Compound	Space group	Case	Functional	Enthalpy of formation [eV per atom]	measured
tetragonal Cd2 Ge1 Se4	I4̄	-	HSE06	-0.56	-
NiAs-type CoAs	-	-	r2SCAN+rVV10	-0.19	CoAs (Pnma): formation enthalpy = -40.6 kJ/mol (298.15 K)
rhombohedral C2 Se1 Y4	R3̄m	-	rev-vdW-DF2	-0.87	-
triclinic Ag13 Zn2	P1̄	-	r2SCAN+rVV10	0.04	-
monoclinic Rh7 Ru3	C2/m	-	r²SCAN	0.03	-
orthorhombic Co3 La1 Si2	Imma	-	r²SCAN	-0.51	-
LaY4Ag5	P4/mmm	-	r²SCAN	-0.31	-
rhombohedral C1 Hf2	R3̄m	without spin polarization	r²SCAN	-0.74	-
PdInSb	P42/mmc	-	r²SCAN	-0.40	-
Hg2Cd2ZnTe5	Cm	-	r2SCAN+rVV10	-0.37	-
Sr3In3Al	C2/m	-	r2SCAN+rVV10	-0.50	-
monoclinic Hf1 Te3	P2₁/m	-	r2SCAN+rVV10	-0.73	-
monoclinic Bi16 Cu1 O48 Sr7	C2/m	-	HSE06	-1.20	-
monoclinic Cs1 Cu1 F6 Mn1	C2/c	-	r²SCAN	-2.62	-
cubic Be3 Te4 Zn1	P4̄3m	-	HSE06	-0.51	-
cubic Nb	Pm3̄n	-	r²SCAN	0.10	-